Simulation summary

stannic selenide (SnSe2) (P21/c) by r2SCAN+rVV10 => bulk modulus 11 GPa
FeCuLuBaO5 (P4mm) by DFT-r2SCAN => bulk modulus 123 GPa
cesium hexachloropalladate (Cs2PdCl6) (Fm-3m) by r2SCAN+rVV10 => bulk modulus 16 GPa
Pb3BaTe4 (R-3m) by r2SCAN+rVV10 => bulk modulus 41 GPa
Zn2CaLi4 (R-3m) by DFT-r2SCAN => bulk modulus 25 GPa
Zr5GaSn3 (P63/mcm) by DFT-r2SCAN => bulk modulus 115 GPa
Al2GaNa4Si3O12Cl (Cc) by DFT-r2SCAN => bulk modulus 59 GPa
Hf2GeN (P63/mmc) by DFT-r2SCAN => bulk modulus 181 GPa
V2Mg4O9 (P-3c1) by DFT-r2SCAN => bulk modulus 169 GPa
layered perovskite strontium pyroniobate (Cmc21) by DFT-r2SCAN => bulk modulus 110 GPa
AlHo2S (R-3m) by r2SCAN+rVV10 => bulk modulus 79 GPa
Ga3CuNd3 (C2/m) by DFT-r2SCAN => bulk modulus 62 GPa
V5TiC4 (C2/m) by DFT-r2SCAN => bulk modulus 232 GPa
calcium hafnium oxide (CaHfO3) (Cmcm) by DFT-r2SCAN => bulk modulus 153 GPa
Ir8YSr3 (R3m) by DFT-r2SCAN => bulk modulus 171 GPa
In5Se8 (P-42m) by DFT-r2SCAN => bulk modulus 18 GPa